## Cs2MnCl5Br in I4mm, tetragonal, spins up-up-down
HSE12s results
calculated bandgap energy: 1.8 eV

## RbKCuP in P2_1/m, monoclinic
MVS results
calculated bandgap energy: 1.4 eV

## La2Te2S in R-3m, rhombohedral, +3% biaxial strain in the (0001) plane, other dimensions held
r2SCAN+D4 results
calculated bandgap energy: 1.6 eV

## Mg2SnSi2O8 in C2/m, monoclinic, on the lattice of Mg2SnGe2O8
HSE06 results
calculated bandgap energy: 4.9 eV

## Y2Cu4As5 in I4/mmm, -0.8% uniaxial strain along [110]
HISS results
calculated bandgap energy: 0.0 eV

## Lu2IrCo in P4/mmm, tetragonal, on the lattice of Sc2IrCo
PBEsol results
calculated bandgap energy: 0.0 eV

## GeSi6C7 in Imm2, orthorhombic
PBEsol results
calculated bandgap energy: 1.2 eV

## MoFe2Pt3 in P4/mmm, -2.4% biaxial strain in the (001) plane, other dimensions held
BLYP results
calculated bandgap energy: 0.0 eV

## WCo2Al in Fm-3m
TM results
calculated bandgap energy: 0.0 eV

## Ru3CuGa4 in R-3m, rhombohedral, at 8 GPa
r2SCAN results
calculated bandgap energy: 0.0 eV

## TiMo2S2Se4 in P3m1, trigonal, -3% uniaxial strain along [1-100], other dimensions held
HSE06+D3(BJ) results
calculated bandgap energy: 0.0 eV

## Cd5BeS3Se3 in P3m1, trigonal
HSE06@PBE results
calculated bandgap energy: 1.6 eV

## WMo3S6Se2 in Imm2, orthorhombic
HSE06 results
calculated bandgap energy: 1.2 eV

## chromium sulfide chloride (CrSCl) in P3m1, trigonal, at 6 GPa
PBEsol+DMFT results
calculated bandgap energy: 1.2 eV

## Hf4Ti2SiGe3 in Amm2
HSE06 results
calculated bandgap energy: 0.0 eV

## Li2TeF6 in P-31m, trigonal, P-31m order with 33% unlike pairs
r2SCAN results
calculated bandgap energy: 2.3 eV

## KAlSeTe in P21
TASK results
calculated bandgap energy: 4.3 eV

## Sn5Pb2Si3 in Imm2, orthorhombic
HSE06 results
calculated bandgap energy: 0.0 eV

## Ba2CuP2 in Cmc2_1, orthorhombic, +3% shear strain between [100] and [001]
optB88-vdW results
calculated bandgap energy: 0.0 eV

## RbNaZnTe2 in C2/c, monoclinic
HSEsol results
calculated bandgap energy: 2.5 eV

## double perovskite NaLa2TaO6, +1.6% biaxial strain in the (100) plane
HSE06 results
calculated bandgap energy: 5.6 eV

## CuInSn6 in R-3, rhombohedral
HSE06 results
calculated bandgap energy: 0.0 eV

## Ba3La3YO9 in R3, rhombohedral
SCAN+rVV10 results
calculated bandgap energy: 3.4 eV

## CdGe2ZnO4 in Imm2, orthorhombic
HSE06 results
calculated bandgap energy: 1.2 eV